DFT results

[HSE06@PBE] InBiS3 (space group P21/m), (010) slab, 5.8 Å film: E_vac − E_CBM = 3.99 eV
[HSE06@PBE] ordered Sn0.25Si0.75 (space group R3m), (11-20) slab, 8.1 Å film, hydrogen-capped: E_vac − E_CBM = 3.26 eV
[HSE06@PBE] PtSTe, freestanding sheet (remark: doubtful): E_vac − E_CBM = 3.81 eV
[PBE+D3(BJ)] MgZnCl4 (space group C2/m), sheet, 1 layer: E_vac − E_CBM = 3.31 eV
[PBEsol0] ordered Hf0.5Ti0.5GeTe4, freestanding sheet: E_vac − E_CBM = 3.70 eV
[DFT (LDA)] NaLiSe (space group F-43m), (110) surface, 4.6 Å film (remark: doubtful: the cells may differ in a second way, such as a distortion that only some of them made, so their differences needn't come from the stated change): E_vac − E_CBM = 1.72 eV
[WC] ordered CrSiTe2.5S0.5, freestanding sheet (remark: doubtful): E_vac − E_CBM = 4.61 eV
[HSE06@PBE] antifluorite Mg2Ge (space group Fm-3m), (111) surface, 3.7 Å film: E_vac − E_CBM = 2.59 eV
[DFT (r2SCAN)] ordered Ga0.75Al0.25As (space group R3m), (11-20) slab, 10.0 Å film: E_vac − E_CBM = 4.27 eV
[PBE+rVV10L] tetragonal InLiO2, (100) slab, 10.8 Å film: E_vac − E_CBM = 3.62 eV
[hybrid DFT (HSE06)] Hf3S4Se2, neutral selenium monovacancy (VSe) in a sheet, 27-atom cell (remark: doubtful): E_vac − E_CBM = 4.54 eV
[DFT (PBEsol)] AlIn2As2Sb (space group P3m1), (11-20) slab, 8.6 Å film: E_vac − E_CBM = 4.02 eV